Calculated properties

With r2SCAN+rVV10, we obtain for the LaAlO₃(101̄4)/TiN(001) interface (remark: this method failed a lab check: a work of adhesion's change between two substrates) a work of separation of 1.17 J/m², a work of adhesion (at most twice the metal's surface energy) of 1.17 J/m² and a contact angle of 110 degrees.
With r2SCAN+rVV10, we obtain for I4̄2d AgGaSe₂(101) deposited on I4̄2d CuInSe₂(101) a work of separation of 1.09 J/m², a shortest distance across of 2.41 Å and an interface dipole of 0.10 eV.